formula & symmetry & system & theory & remark & ²⁹Si Fermi contact term [MHz] & anisotropic HF interaction constant b for ²⁹Si (defined by A∥ = a + 2b) [MHz] \\
\hline
diamond cubic Si & Fd-3m & Rh$_{Si}$, charge 0, spin 1/2, about C3v symmetry, nucleus: Si with 4 Si at 2.35 to 2.36 Å, 7.79 Å from the atom with the most spin, mean of 3 alike & r2SCAN on HSE06 geometries & sensitive to the k-mesh; the isotropic part lacks core polarization & -14.5 & -1.87 \\
4H-SiC & P6$_{3}$mc & O$_{C}$, 4H polytype, charge +1, spin 1/2, on the hexagonal site of C, about Cs symmetry, nucleus: Si with 4 C at 1.87 to 1.89 Å, 2.89 Å from the atom with the most spin, mean of 2 alike & DD-PBE0 on HSE06 geometries & the isotropic part lacks core polarization & -38.4 & -1.96 \\